a-InGaZnO4 model prepared by cooling at 270 K/ps, O atom (bonded to 2 In, 1 Ga and 1 Zn at 1.81 to 2.37 Å), quenched, defect-free, sample ID 5
functional: r2SCAN with semicore states
remark: such values missed their lab check; a learned potential made the glass
¹⁷O quadrupolar coupling constant C_Q: -4.79 MHz

clean (110) surface of molybdenum, reaction [O]* + Ru(tmm)(CO)3 → [O]Ru(tmm)(CO)2* + CO (Ru(tmm)(CO)3 = tricarbonyl(trimethylenemethane)ruthenium) at a full inhibitor layer of acetic acid (bound by AcOH → C2H3O* + O* + ½ H2; 3.9 per nm²), 1.54 nm² slab cell, gas phase at 10 Pa
functional: transition-state theory on r2SCAN+rVV10
remark: not checked against measurements; from a constrained structure, not a true saddle; the top may be a constrained point on the way into the layer; with estimated vibrations
log10 of the first-order pre-exponential factor for reaction of the adsorbed species in s⁻¹ at 250 °C: 10.8
lg(k/s⁻¹) for the reaction starting from the adsorbed state, 250 °C: -1.0

hydroxylated α-cristobalite SiO2(101) with 4.9 single silanols per nm², reaction O-Hf(C5H5)(NMe2)2* → O-Hf(C5H5)(NMeCH2)* + HNMe2 (hydrogen transfer between ligands; following O-H* + HfCp(NMe2)3 → O-Hf(C5H5)(NMe2)2* + HNMe2; the grafted Hf is bonded to one O of the surface), surface cell area 1.63 nm²
functional: RPBE//r2SCAN+rVV10
remark: not checked against measurements
energy change of reaction to the separated products at the most favorable site identified: 1.27 eV
energy of reaction to the adsorbed products (desorption not included): 0.80 eV

Ru (space group Fm-3m), interstitial F at the intrinsic stacking fault on (111)
functional: r2SCAN (VASP)
remark: not checked against measurements
E_seg at the most favorable fault site, negative for attraction to the fault: 0.264 eV
minimum segregation energy among sites near the fault, negative if attractive: -0.017 eV

removal of one neutral fluorine atom from gaseous XeF4⁻ to leave XeF3⁻
functional: ωB97M-V//ωB97X-D3(BJ)
remark: not checked against measurements; unsure, as CCSD(T) disagrees
ΔE_diss(0 K): 1.34 eV

Ta(NH2)Cl5*-to-Ta(HCl)(NH)Cl4* step on an ε-TaN(10-11) slab terminated by N atoms
functional: harmonic transition-state theory on RPBE//rev-vdW-DF2
remark: the barrier may be too low, as DFT didn't follow the whole path
log10 k_f(200 °C) in s⁻¹: 0.4
log10 k_f(300 °C) in s⁻¹: 2.8
log10 k_f(400 °C) in s⁻¹: 4.5
log10 of the reverse rate constant in s⁻¹ at 300 °C: 9.1

gas-phase reaction TiCp2(OiPr)2 → TiCp2(OH)(OiPr) + propene
functional: transition-state theory on r2SCAN-D4//PBE0-D3(BJ)
remark: not checked against measurements
decadic logarithm of k∞ in s⁻¹ at a temperature of 200 °C: -13.5
decadic logarithm of k∞ in s⁻¹ at a temperature of 300 °C: -8.8
decadic logarithm of k∞ in s⁻¹ at a temperature of 400 °C: -5.4

Si(100)-(2×1), with one Cl on each dimer atom, reaction Ru(dmbd)(CO)3 → Ru(dmbd)(CO)2* + CO (Ru(dmbd)(CO)3 = tricarbonyl(2,3-dimethylbutadiene)ruthenium), 1.18 nm² cell, gas at 10 Pa
functional: transition-state theory on r2SCAN+rVV10
remark: this method missed its lab check on sticking probabilities; the saddle may be that of another motion
log10 of the site-normalised net rate (s⁻¹) at 150 °C, parallel reactions not considered: -16.2
log10 of the site-normalised net rate (s⁻¹) at 250 °C, parallel reactions not considered: -13.1
log10 of the site-normalised net rate (s⁻¹) at 350 °C, parallel reactions not considered: -10.9
log10 of the site-normalised net rate (s⁻¹) at 450 °C, parallel reactions not considered: -9.3

baddeleyite-type HfO2, native oxygen interstitial, charge -1, spin 1/2, about C1 symmetry, nucleus: O with 3 Hf at 2.04 to 2.14 Å, 2.51 Å from the atom with the most spin
functional: PBEsol on HSE06 geometries
remark: this charge is never the stable one
isotropic ¹⁷O HFCC: -6.80 MHz
electron–nuclear dipolar coupling constant T for ¹⁷O (A∥ = A_iso + 2T): -7.45 MHz
¹⁷O NQCC: 0.69 MHz
Voronoi spin population of the atom: 0.045 electrons

NH2/NH-terminated amorphous Si3N4 (4.3 NH2/nm², 4.3 NH/nm²), reaction N-H* + WCl5 → N-WCl4* + HCl at a full inhibitor layer of acetylacetone (enol) (bound by Hacac + NH2* → C5H7O2* + NH3; 3.4 per nm²), 1.16 nm² slab cell, gas phase at 10 Pa
functional: transition-state theory on HSE06-D3(BJ)//r2SCAN+rVV10
remark: not checked against measurements; a structure isn't fully relaxed; from a constrained structure, not a true saddle; its edge-sharing tetrahedra may be unusually reactive; one patch of a glass that a learned potential made; other bonds change too; the slab has a lower form; with estimated vibrations
lg(k/s⁻¹) for the reaction starting from the adsorbed state, 400 °C: -20.7

amorphous In-Ga-Zn oxide (In:Ga:Zn = 3:1:2), In atom (with a share of the trapped electrons; neighbours O at 2.05, 2.10 and 2.23 Å; nearest metal In at 2.82 Å; 4.08 Å from the defect) at an O vacancy holding one H (charge -1; as H on metal; the missing O was bonded to 3 In and 1 Zn; nearest metals Zn at 1.7 Å, In at 2.1 Å, In at 2.4 Å, In at 2.5 Å and In at 3.5 Å)
functional: r2SCAN ΔSCF
remark: not checked against measurements; a learned potential made the glass; it may ionize in a larger cell; metals trap two of the electrons, and in HSE06 such forms are almost never as stable as charge +1; without the cell's charged background, about 0.2 eV higher per unit of positive charge
In 3d BE shift vs. mean In BE of the defect-free film: -0.56 eV

ZnF2(110) facet, ligand transfer F* + SiCl2(CH3)2 → Cl* + SiFCl(CH3)2, which hands Cl to a top Zn atom (originally bonded to 5 F), surface unit cell of 1.65 nm²
functional: r2SCAN+rVV10
r(Cl-Zn) at the TS, bond formed: 2.32 Å
r(Si-F) at the TS, bond formed: 1.98 Å
r(Si-Cl) at the TS, bond broken: 2.36 Å
lower bound on the barrier's imaginary frequency along the reaction coordinate at the transition state: 77 cm⁻¹

reaction Mo((CH3)3CN)(NH2)* → Mo((CH3)3CN)(NH)* + H* on Mo/N-terminated β-Mo2N(001)
functional: rev-vdW-DF2
remark: the program warned about an electronic state
d(N–H) at the transition state for the bond being cleaved: 1.46 Å
abs(ν_imag) at the TS, rigid slab: 1318 cm⁻¹
q_ads(TS), net Bader charge: -0.84 e
ΔZPE‡ (forward): -0.19 eV

clean (110) surface of tungsten, reaction [C5H4N]* + Hf(NMe2)4 → NMe2* + [C5H4N]Hf(NMe2)3* (Hf(NMe2)4 = tetrakis(dimethylamido)hafnium) at a full inhibitor layer of pyridine (bound by pyridine → C5H4N* + ½ H2; 4.7 per nm²), 1.48 nm² slab cell, gas phase at 10 Pa
functional: transition-state theory on optB88-vdW//r2SCAN+rVV10
remark: not checked against measurements; from a constrained structure, not a true saddle; the final products' energy is unknown; with estimated vibrations
log10 of the site-normalised net rate (s⁻¹) at 150 °C, parallel reactions not considered: -54.1
log10 of the site-normalised net rate (s⁻¹) at 250 °C, parallel reactions not considered: -45.1
log10 of the site-normalised net rate (s⁻¹) at 350 °C, parallel reactions not considered: -38.9

ionizing collision of an electron with a free MgI2 molecule producing MgI + I⁺ + 2e
functional: PBE0-D3(BJ)//ωB97X-D3(BJ)
remark: not checked against measurements
thermochemical threshold at 0 K: 13.67 eV

gaseous ZrCp(OH)2, name: (cyclopentadienyl)dihydroxozirconium
functional: ωB97M-V without VV10//ωB97X-D3(BJ)
electric dipole moment: 0.42 D

aqueous conversion of [Co(C5H10NO2S)(H2O)3]⁺ (octahedral, quartet, ligand bound by 1 amine N, 1 carboxyl O and 1 thioether S) to [Co(C5H10NO2S)(H2O)2]⁺ (square pyramidal, quartet, ligand bound by 1 amine N, 1 carboxyl O and 1 thioether S), balanced by liquid water; ligand, in any protonation state: L-methioninate
functional: PBE0-D3(BJ)/SMD//B3LYP-D4 with no outer waters
remark: not checked against measurements
standard free energy change ΔG° at 25 °C: 13.4 kJ mol⁻¹

second transition state in the aqueous cleavage of the Hf-O bond of Hf(OH)3-OTi(OH)3 (a cluster model of doped or mixed HfO2) by H3PO4, 3 further explicit waters, etchant at 1 mol/L, a path on which the metal first binds the new group; at this point: 2 H transfers
functional: B3LYP-D4/C-PCM
internuclear distance of the scissile Hf–O bond to the leaving group: 2.055 Å
imaginary frequency (absolute value): 272 cm⁻¹

amorphous InGaZnO_x (In/Ga/Zn molar ratio 2/1/2), O atom (bonded to 2 In and 2 Zn; 3.64 Å from the defect) at an O vacancy (charge +2; the missing O was bonded to 2 In and 1 Zn; nearest metals In at 2.1 Å, In at 2.4 Å, Zn at 2.7 Å, Ga at 3.1 Å and Zn at 3.4 Å)
functional: DFT-r2SCAN
remark: such values missed their lab check; a learned potential made the glass; the sign means little, as η is near 1
¹⁷O quadrupolar coupling constant C_Q: 2.70 MHz
asymmetry parameter η of the electric field gradient tensor: 0.92

gas-phase dissociation AcOnBu → CH3CH2CH2CH2OCO + CH3, parent molecule: butyl acetate
functional: PBE0-D3(BJ)//ωB97X-D3(BJ)
remark: not checked against measurements
bond dissociation energy at 0 K: 3.93 eV

amorphous InGaZnO_x (In/Ga/Zn molar ratio 5/1/3), O atom (bonded to 3 In and 1 Zn; 2.86 Å from the defect) at an O vacancy (charge +2; the missing O was bonded to 3 In and 1 Zn; nearest metals Zn at 2.1 Å, In at 2.5 Å, In at 2.8 Å, In at 2.9 Å and Zn at 3.2 Å)
functional: DFT-r2SCAN
remark: not checked against measurements; a learned potential made the glass; includes a lasting rearrangement of the glass; without the cell's charged background, about 0.2 eV higher per unit of positive charge; with the core hole its sign may differ
initial-state O 1s core-level binding energy shift relative to the O average in the defect-free film: -0.29 eV
O 1s binding energy shift in the initial-state approximation, relative to the same atom without the defect: -0.25 eV

one niobium atom on an unsupported, defect-free monolayer of 1H-WSe2, TS for passing through the sheet
functional: r2SCAN+rVV10
deformation energy of the sheet: 3.19 eV

gas-phase reaction La(OiPr)3 → LaH(OiPr)2 + Me2CO
functional: ωB97M(2)//PBE0-D3(BJ)
remark: not checked against measurements
ΔrH(298 K): 232.9 kJ mol⁻¹

(Mg, Ta) co-doped layered hexagonal AlN with 25% Mg and 12.5% Ta on the cation sites, layers held flat, on a wurtzite-phase (0001) template at -2% epitaxial strain, single quasirandom Al30Mg12Ta6N48 supercell
functional: r2SCAN+rVV10
effective number of nearest neighbors of N: 3.5
mean bond length of nitrogen atoms: 1.848 Å

amorphous Al2O3 with 7.2 OH per nm², reaction [C2H5S]* + Mo(CO)6 → [C2H5S]Mo(CO)5* + CO at a full inhibitor layer of ethanethiol (bound by EtSH + OH* → C2H5S* + H2O; 4.5 per nm²), 1.11 nm² cell, gas at 10 Pa
functional: transition-state theory on HSE06-D3(BJ)//r2SCAN+rVV10
remark: not checked against measurements; one patch of a glass that a learned potential made; the slab has a lower form; with estimated vibrations
log10 of the site-normalised net rate (s⁻¹) at 150 °C, parallel reactions not considered: -8.8
log10 of the site-normalised net rate (s⁻¹) at 250 °C, parallel reactions not considered: -7.1
log10 of the site-normalised net rate (s⁻¹) at 350 °C, parallel reactions not considered: -5.9